Computed values

Q: What does PBEsol on HSE06 geometries give for a carbon vacancy defect paired with a scandium-on-silicon substitution (VC–ScSi) in 4H-carborundum (space group P6₃mc) (4H polytype, charge -2, spin 1/2, on the hexagonal site of C and the quasi-cubic site of Si, about Cs symmetry, nucleus: Sc with 4 C at 2.18 to 2.95 Å, part of the defect and with the most spin) (remark: not checked against measurements)?
A: The e²qQ/h of ⁴⁵Sc is -0.84 MHz.

Q: What does r2SCAN+rVV10 give for polar orthorhombic (Pca21) HfO₂ with La on 6.25% of the cation sites and compensating vacancies on 1.56% of the O sites, with the dopants filling adjacent cation planes in turn, normal to the polar phase's b axis (unclamped Hf₃₀La₂O₆₃ supercell, homogeneous polarization inversion that interconverts the polar and nonpolar layers)?
A: The average relative displacement of anions and cations on polarization reversal is 0.537 Å and the effective charge of an anion over its travel is -1.93 e.

Task: estimate the HSE06 ΔSCF on r2SCAN+rVV10 geometries result for a C atom (bonded to H, 2 C and La; one of 12 alike) of intact adsorbed La(iPrCp)3 on α-cristobalite SiO2(101) with 4.9 single silanols per nm² (coverage 0.61 per nm²) (remark: not checked against measurements; less sure, as electrons probably drifted into a level that the hole pulls down).
Answer: core-level C 1s binding-energy shift (relative to C bonded to H, 2 C and La in gaseous La(iPrCp)3, a mean over 12 such atoms) -0.40 eV

Q: What does r²SCAN give for a cadmium-on-titanium substitution (CdTi) in Ti₂CN (space group I4₁/amd) (ordered alloy)?
A: The net Bader charge of cadmium is 0.99 e, the local magnetic moment on Cd is 0 Bohr magnetons, the relaxation volume ΔV_rel is 7.1 Å3, the d_min(Cd-C) is 2.24 Å and the d_min(Cd-N) is 2.30 Å.

Q: What does r2SCAN ΔSCF give for Si on Hf's site next to Si on Hf's site in HfSiO4 (space group I41/amd) (charge 0, atom: O with 1 Si at 1.60 Å and 1 Hf at 2.10 Å, 2.7 Å from the defect) (remark: such values missed their lab check)?
A: The E_B(O 1s) − E_B(O 1s, perfect crystal) is -1.30 eV, the initial-state component of the oxygen 1s XPS chemical shift, referenced to the defect-free host is -1.29 eV and the final-state contribution to the O 1s core-level shift relative to the perfect crystal is -0.01 eV.

Task: estimate the PBEsol on HSE06 geometries result for a fluorine-on-oxygen substitution paired with a fluorine-on-oxygen substitution (FO–FO) in cubic yttrium sesquioxide (charge -1, spin 1/2, about C1 symmetry, nucleus: Y with 6 O at 2.25 to 2.37 Å, 3.65 Å from the atom with the most spin).
Answer: net spin within the atom's Voronoi cell 0.124 electrons

Q: What does PBEsol (partly with r2SCAN force constants) + T-matrix give for a sulfur-on-oxygen substitution (SO) in monoclinic hafnium(IV) oxide (space group P2₁/c) (threefold O site, neutral, S relaxed off-site) (remark: not checked against measurements; the host's anharmonic force constants fit less well than usual)?
A: The first (lowest) phonon-scattering resonance frequency, from phase shifts, whether sharp or broad is 5.4 THz.

Task: estimate the r2SCAN+rVV10 result for initially bare Rh(111), after adsorbing 8.0 I per nm² (0.75 nm² cell) (remark: r2SCAN+rVV10's magnetism here may be an artefact).
Answer: Bader charge state (average net charge) of newly added I attached to 1 Rh -0.20 e and mean bonded I-Rh interatomic distance, added I attached to 1 Rh 2.753 Å